Simulation summary

In on Si's site near the interface of pseudomorphic Si0.75Ge0.25 on Si(001), 2.1 Å from interface 1 on the Si0.75Ge0.25 side, site with 4 Si neighbors | HISS (remark: one site in one model; shallow levels aren't counted) | defect charge q stable over the whole Si0.75Ge0.25 bandgap -1 e
O vacancy near the interface of SiO2 on a Si0.75Ge0.25(110) layer strained to the Si lattice, 0.3 Å into the a-SiO2 from interface 1 | TASK (remark: one site in one model; shallow levels aren't counted) | defect charge q stable over the whole Si0.75Ge0.25 bandgap 0.00 e
oxygen monovacancy in the near-interface region of HfO2/SiO2 on (001) Si0.75Ge0.25 under Si-matched in-plane strain, distance to interface 1: 1.3 Å, in the a-SiO2 that adjoins the (001)-oriented top surface of Si0.75Ge0.25 there | HISS (remark: one site in one model; shallow levels aren't counted) | defect charge q stable over the whole Si0.75Ge0.25 bandgap 0.00 e